Simulation summary

## CaCuNiO4 [Pnma]
DFT-r2SCAN results
volume: 9.9 Å³/atom

## PbTi2O5 [Pbam], temperature: 300, mass of: Pb, mass: 56.0
Boltzmann equation in the hybrid HSE06, with Pb's mass set to 56 results
average lattice thermal conductivity at 300 K from the Boltzmann transport equation (HSE06, mass of one element changed): 2.66 W/(m K)
lattice thermal conductivity along the most conductive direction at 300 K from the Boltzmann transport equation (HSE06, atomic mass of one element changed): 3.25 W/(m K)
HSE06 Boltzmann-transport lattice thermal conductivity κ$_{l}$ along the poorest-conducting direction at 300 K after mass substitution on one element: 2.25 W/(m K)
phonon thermal conductivity anisotropy (highest/lowest direction) at 300 K from the Boltzmann equation in HSE06, with mass substitution on one element: 1.45
directionally averaged lattice thermal conductivity of the isotopically pure crystal at 300 K from the Boltzmann transport equation using HSE06, with an altered atomic mass for one element: 2.67 W/(m K)
average phonon linewidth-to-frequency ratio at 300 K from the HSE06 Boltzmann transport equation with the mass of one element altered: 5.28 %

## Hf3 Li2 N4 [No. 166]
DFT-r2SCAN results
spectral width of the transparent region above the lowest plasmon frequency: 0.22 eV
energy width of the hyperbolic regime: 0.95 eV
chroma in the L*a*b* color space: 27
L* colour parameter: 73
a* (CIE 1976 L*a*b*): 11
CIE b*: 25

## ScMo$_{2}$C$_{2}$H [No. 44]
DFT-r2SCAN results
magnetic moment per atom: 0.00 μ_B/atom

## Gd3 O6 Sc1 [No. 14]
r2SCAN, with HSE06's ε∞ results
maximum phonon frequency ω$_{max}$ at Γ (with NAC): 669 cm-1

## Ca2 O8 Pd1 V2 [No. 14]
r2SCAN+rVV10 results
volume: 14.0 Å³/atom

## LuBiB$_{15}$C$_{11}$N$_{15}$H$_{26}$Te$_{3}$ [No. 1]
DFT-HSE06 results
calculated bandgap energy: 1.79 eV

## B2 Be1 C1 N4 [No. 121]
DFT-HSE06 results
calculated bandgap energy: 5.59 eV

## HgTe [P-3m1]
HSE06 with spin-orbit coupling results
E$_{g}$ (HSE06+SOC): 0.00 eV
E$_{inv}$ (HSE06, negative for inverted bands): 0.06 eV
HSE06 topologically non-trivial gap: 0.00 eV

## Li1 N6 Ta1 Zr3 [No. 206]
DFT-r2SCAN results
volume: 11.9 Å³/atom

## Ba1 N2 Zn2 [No. 141]
r2SCANh results
formation energy per atom: -0.36 eV per atom

## Be3 Ni2 Si1 [No. 166]
DFT-PBEsol results
square-wire resistivity ρ (w = 8 nm, T = 300 K): 19.6 μΩ-cm

## Bi4 Cu3 La3 [No. 220], temperature: 300, bands: hse06, carriers: holes, doping: 19
r2SCAN's bands fitted to HSE06's (with spin-orbit coupling) results
electronic band gap used (HSE06 hybrid functional, spin-orbit effects included): 0.26 eV

## Co4 Ge3 Sb6 Te3 [No. 148], temperature: 300, bands: hse06, carriers: electrons, doping: 19
strained cells' levels (r2SCAN, without spin-orbit coupling) results
electron deformation potential: 2.1 eV

## ordered Mg$_{0.5}$Hg$_{0.5}$SiAs$_{2}$ [No. 82]
DD-RSH-CAM with spin-orbit coupling results
calculated minimum direct energy gap less the fundamental gap with the dielectric-dependent range-separated hybrid DD-RSH-CAM: 0.00 eV

## ZnMo3O7 [R3], (3-2-12) surface
DFT-r2SCAN results
remark: may be polar
surface energy σ: 1.39 J/m^2

## Cu1 Li1 O2 [No. 166], gap: G0W0, wavelength: 365, period: 100, width: 30, height: 150
Meep, on r2SCAN+U with the gap of VASP's G0W0 from r2SCAN results
wire grid polarizer contrast ratio at 365 nm: 26.8 dB
WGP transmittance at 365 nm: 66 %

## Al1 O5 Zn4 [No. 82]
r2SCAN, from the optical spectrum results
Drude plasma frequency: 3.52 eV

## B3 Pd16 [No. 15]
r2SCAN, quasi-harmonic to first order results
average linear CTE at 300 K (r2SCAN): 11.2 ppm/K
r²SCAN mean coefficient of linear thermal expansion (CLTE) between 300 and 1000 K: 11.9 ppm/K
average Grüneisen parameter at 300 K (r2SCAN): 2.09
constant-volume thermal pressure coefficient at 300 K from the r2SCAN functional: 5.69 MPa/K

## Ir1 Rh1 Se3 [No. 29]
r2SCAN+rVV10 results
bulk modulus B: 152 GPa

## Cs8 Sb1 [No. 87]
DFT-r2SCAN results
magnetic moment per atom: 0.00 μ_B/atom

## ZnBe3Te4 [P-43m]
G0W0 with spin-orbit coupling results
calculated bandgap energy: 2.86 eV

## Ag4 As1 I1 Se4 [No. 82]
DFT-HSE06 results
calculated smallest direct band-gap energy E$_{g}$,dir: 1.23 eV
calculated band gap in the presence of spin-orbit coupling: 1.02 eV

## ScHfCu [I4mm]
DFT-r2SCAN results
max. atomic moment: 0.17 Bohr magnetons
magnetisation μ$_{0M}$: 0.13 T
absolute DOS spin polarization at E$_{F}$: 28 %
energetic preference for ferromagnetism over the lowest-lying alternative ordering: 7 meV per magnetic atom